First-principles data

At the r²SCAN+rVV10 level, a reorganized amorphous SiO2 surface with OH termination after HCl adsorption to a coverage of 0.7 nm⁻² (1.45 nm^2 surface supercell) (remark: one patch of a glass that a learned potential made) shows a change in the vacuum level from the unmodified surface, with potentials aligned deep in the slab of 0.28 eV. According to rev-vdW-DF2, atomic F on the Ni/Si-terminated NiSi(111) surface (axes b < a < c, 1.3 F atoms/nm², most stable site) has a vibrational wavenumber of F in the frozen host (lowest of its three modes) of 125 cm⁻¹, a wavenumber ν̃ of the second highest of three localised fluorine vibrations in a static lattice of 140 cm⁻¹ and a F local vibrational mode (LVM) frequency, highest of three, host frozen of 614 cm⁻¹. According to LDA on r²SCAN+rVV10 geometries, a wurtzite Al0.67Sc0.33N(0001) film sandwiched between two Mo(110) electrodes under short-circuit boundary conditions (8 cation planes thick, ordered alloy with zigzag chains of the rarer cation, bcc Mo strained to fit the film, abrupt single-domain model, with 2/3 N added for each outermost cation at its top interface, polarized toward the top interface) (remark: not checked against measurements) has an Ez in the film (+z along the out-of-plane polarization) of 3.0 MV/cm. According to r2SCAN, O-vacancy defect near the interface of an amorphous HfO2 film on amorphous In3GaZn2O8 (2.8 Å into the amorphous In3GaZn2O8 from interface 2, total charge 0, reaction: the O vacancy + H2 → 2 H on its cations) (remark: one path at one site in one model; not checked against measurements) has an Ea (forward) of 0.64 eV, an ETS − EFS of 1.16 eV and a ΔE = E_final − E_initial of -0.53 eV. At the transition-state theory on optB88-vdW//r²SCAN+rVV10 (no better than guessing on published processes) level, the initial uptake of HfCl4 after the inhibitor bis(dimethylamino)dimethylsilane (100 Pa; a layer with a one-molecule gap in each cell wherever it stays) on W(110) (bare) against a-Si3N4 terminated by NH2 at 4.3 per nm² and NH at 4.3 per nm² (under 10 Pa of precursor) (remark: r2SCAN+rVV10 missed its lab check on sticking probabilities; first steps on ideal surfaces, not a film's selectivity; one patch of a glass that a learned potential made; the slab has a lower form; this approach missed its lab check on selectivity; uptake on Si3N4 may be too high; uptake on W(110) may be too high) shows a log10 of the relative uptake rate on W(110) versus Si3N4 at 150 °C of 0.0, a log10 of the relative uptake rate on W(110) versus Si3N4 at 250 °C of 0.0 and a log10 of the relative uptake rate on W(110) versus Si3N4 at 350 °C of 0.0. According to optB88-vdW//rev-vdW-DF2, CH3N_ads → CH3_ads + N_ads on silicon-terminated NiSi2(111) (remark: the same calculation in rev-vdW-DF2 missed its lab check) has an activation energy (Ea) relative to the adsorbed reactant state of 2.03 eV. According to LDA, wurtzite AlN with 8.33% Zn and 8.33% Zr on the cation sublattice ((0001) film, equibiaxial strain +3%, one SQS realization, cell contents Al40Zn4Zr4N48) (remark: not checked against measurements) has a static dielectric constant perpendicular to c at fixed strain of 9.73 and a c-axis static dielectric constant, strain-clamped of 13.56. According to rev-vdW-DF2, the reaction CH3C(C)O* + O* → CH2C(C)O* + OH* on the Mo(110) surface (remark: not checked against measurements) has an energy of reaction with all species adsorbed separately of 0.88 eV. According to PBEsol ΔSCF on r²SCAN+rVV10 geometries, a Mo atom (in Cl3Mo; bonded to 3 Cl, and to 3 Ru of the surface) of the adsorbed product of the step MoCl4* → MoCl3* + Cl* (earlier: MoCl5 dissociates at its bond to Cl) on bare Ru(0001) surface (adsorbate coverage of 0.99 per nm²) (remark: not checked against measurements; the product may have lower forms; less sure for a transition metal in a compound) has a Mo 3d5/2 core-level shift vs. Mo bonded to 6 C in gaseous molybdenum hexacarbonyl (adsorbate-free surface work function added) of -1.44 eV. At the HSE06 on r²SCAN geometries level, an H atom (neighbours In at 1.77 Å (which has 5 O), In at 2.18 Å (5 O); nearest O at 2.21 and 2.58 Å) at interstitial H (charge -1; as H on metal; nearest metals In at 1.8 Å, In at 2.2 Å, In at 2.5 Å, In at 3.0 Å and In at 3.1 Å) in amorphous In-Ga mixed oxide with a molar In-to-Ga ratio of 3:1 (remark: such values missed their lab check, which had only other elements; a learned potential made the glass; usually not the lowest form at this charge) shows a C_Q (e²qQ/h) of ²H of 0.046 MHz and a quadrupolar asymmetry parameter ηQ of 0.30. According to ωB97M-V//ωB97X-D3(BJ), gaseous AlH3(OMe2) (name: (dimethyl ether)trihydridoaluminium) (remark: not checked against measurements) has a VIE of 9.93 eV and an adiabatic ionisation energy of 8.70 eV. According to optB88-vdW//rev-vdW-DF2, SiIN(CH3)2_ads → SiN(CH3)2_ads + I_ads on silicon-terminated TaSi2(10-12) (remark: not checked against measurements; the surface itself rearranges) has an energy of reaction with all species adsorbed separately of -0.31 eV. According to r²SCAN+rVV10, w-AlN:Sc with Sc at 33.3% of cation sites ((0001) film, equibiaxial strain +3%, one SQS realization, cell contents Al32Sc16N48) has an ECN(Al) of 4.0, a mean interatomic distance from Al to its bonded neighbors of 1.926 Å, an ECN(Sc) of 4.2, a mean interatomic distance from Sc to its bonded neighbors of 2.109 Å, an ECN(N) of 3.8 and a mean interatomic distance from N to its bonded neighbors of 1.968 Å. At the r²SCAN-D4//ωB97X-D3(BJ) level, the product complex of the gas-phase abstraction MoF5 + SiH3 → MoF4 + SiH3F (triplet) (remark: not checked against measurements) shows an enthalpy change from the free reactants at 298 K of -234.1 kJ mol⁻¹. At the rev-vdW-DF2//r²SCAN+rVV10 level, atomic F adsorbed on fluorinated MgO(111), with 13.1 bridging F per nm² (1.09 adsorbates per nm²) (remark: not checked against measurements; the gap nearly closes, so it's sensitive to the cell and method; a bond of the surface opens) shows an E_slab+ads − E_slab − E_ads,free of -1.38 eV and an adsorption energy E_ads, with ½ E(F2) as the adsorbate reference of -0.20 eV. At the optB88-vdW//rev-vdW-DF2 level, CHCHCO* dissociation to CCHCO* + H* at the (111) surface of nickel (remark: not checked against measurements) shows an energy of reaction with all species adsorbed separately of 0.11 eV. At the rev-vdW-DF2//r²SCAN+rVV10 level, AlMe3 adsorbed on a free monolayer of MoS2 (coverage 0.72 per nm², intact) (remark: not checked against measurements) shows an Ead with ½ E(Al2Me6) as the gas-phase reference of -0.07 eV. At the r²SCAN+rVV10 level, SiCl4 adsorbed on fluorinated monoclinic ZrO2(-111), with 18.0 F per nm² (coverage 0.75 per nm², intact) (remark: the surface is metastable, as it has a lower form) shows a net atoms-in-molecules (Bader) charge on the adsorbate of 0.04 e and a VL shift upon adsorption of -0.15 eV. According to HSE06 on r²SCAN geometries, an H atom (of a hydroxyl; nearest O at 1.001 and 1.61 Å; its O has Zn at 1.94 Å (which has 4 O), Ga at 2.14 Å (5 O), In at 2.25 Å (4 O)) at interstitial H (charge -1; as a hydroxyl; nearest metals Zn at 2.4 Å, Ga at 2.5 Å, Ga at 2.6 Å, In at 2.8 Å and Ga at 2.8 Å) in amorphous mixed oxide of indium, gallium and zinc in the atomic proportions 2:1:2 (remark: such values missed their lab check, which had only other elements; a learned potential made the glass; the structure isn't a minimum in HSE06; it may ionize in a larger cell; metals trap two of the electrons, and in HSE06 such forms are almost never as stable as charge +1; includes a lasting rearrangement of the glass) has a C_Q (e²qQ/h) of ²H of 0.187 MHz and a quadrupolar asymmetry parameter ηQ of 0.04. According to HSE06, germanium at the hafnium position (Ge_Hf) in HfSiO4 in I4_1/amd (charge -1, spin 1/2, about C2v symmetry, nucleus: O with 1 Si at 1.62 Å, 1 Ge at 2.10 Å and 1 Hf at 2.12 Å, 2.1 Å from the atom with the most spin, mean of 2 alike) (remark: this charge is never the stable one) has a ¹⁷O A-tensor eigenvalue of smallest magnitude of -7.73 MHz, a ¹⁷O principal hyperfine coupling constant (middle by magnitude) of -7.86 MHz, a largest-magnitude principal value of the ¹⁷O hyperfine tensor of -27.7 MHz and an A_iso^core(¹⁷O) of 5.01 MHz. At the r2SCAN level, the 30° Shockley partial in BAs in F-43m (Burgers vector 1/6⟨112⟩, line along ⟨110⟩, glide plane (111), core structure: shuffle set, without the glide set's core column, dipole array with cores 16 Å apart) (remark: this method missed its lab check; the structures' cores lie at unlike spacings) shows a core energy relative to the lowest-energy core structure in r2SCAN, average of the As and B cores of 0.624 eV/Å. According to ωB97M-V/SMD//B3LYP-D4 with no outer waters, aqueous [Zn(H2O)6]²⁺ (octahedral, singlet) has an intrinsic atomic orbital partial charge on zinc of 1.58 e, a mean IAO partial charge on the H₂O ligands of 0.07 e and a q_IAO(most positive H) of 0.436 e. At the r2SCAN level, interstitial C next to interstitial O in diamond cubic Si in Fd-3m (charge 0, Cs symmetry, local vibrational mode: the highest of 5) shows a harmonic isotope shift ν(¹³C) − ν(¹²C) for substitution of the defect C atom of -37.7 cm⁻¹ and a ²⁸Si→³⁰Si isotope shift of the harmonic frequency for one Si atom 1.78 Å from the defect's C of -2.6 cm⁻¹. At the HSE06 (relaxed in HSE06) level, N_O in a-InGaZnO4 (cooling rate 3 K/ps) (O site, original bond lengths 1.85 Å (Ga) and 2.03, 2.07, 2.09 Å (Zn)) (remark: a learned potential made the glass; not checked against measurements, and a related check on crystals missed; one site in one model) shows an O vacancy filling energy relative to ½N2 (q = 0 empty, q = -1 filled, EF at the CBM, negative if exothermic) of -0.39 eV and an O vacancy filling energy relative to ½N2 (q = +2 empty, q = -1 filled, EF at the CBM, negative if exothermic) of -0.08 eV.